DFT results

| formula | system | method | remark | result |
|---|---|---|---|---|
| thermal ALD of NiSi on Ni/Si-terminated NiSi(111) from Ni(iPr-dad)2, then SiHCl3, then H2 | doses: 10 Pa for 2 s then 100 Pa for 10 s then 100 Pa for 10 s, with 5 s purges, iPr-dad: 1,4-diisopropyl-1,4-diazabutadiene | a mean-field microkinetic model on rev-vdW-DF2 (worse than guessing on published processes) | this model missed its lab check; growth from the precursor alone may be false; the model has no sink for the precursor's carbon, so any that stays limits growth; some by-products' volatility is assumed; no growth of NiSi, with solid Si3N4 favoured; that may be false, as this functional puts deposition too far uphill | net growth per cycle of nickel at a deposition temperature of 100 °C 0.00 atoms/nm²; net growth per cycle of silicon at a deposition temperature of 100 °C 0.00 atoms/nm² |
| thermal ALD of Ni2Si on Ni-terminated δ-Ni2Si(100) (axes b < a < c) from Ni(tmeda)Cl2, then SiH4 | doses: 10 Pa for 2 s then 100 Pa for 10 s, with 5 s purges, tmeda: tetramethylethylenediamine | a mean-field microkinetic model on optB88-vdW//rev-vdW-DF2 (worse than guessing on published processes) | this model missed its lab check; growth from the precursor alone may be false; the model has no sink for the precursor's carbon, so any that stays limits growth; some by-products' volatility is assumed; saturation is unsure, as dense layers rebuild the surface; unlimited, CVD-like growth from an endless supply of gas, off the film's composition; the amount may depend on the film's assumed reach | net growth per cycle of nickel at a deposition temperature of 300 °C 44 atoms/nm²; net growth per cycle of silicon at a deposition temperature of 300 °C 88 atoms/nm² |